With r2SCAN, we obtain for Mg4Zr2Ag3AuGa4 [Pm] a mean Au–neighbor distance (11 nearest neighbors) of 2.906 Å and a mean Ag–neighbor distance (11 nearest neighbors) of 2.906 Å.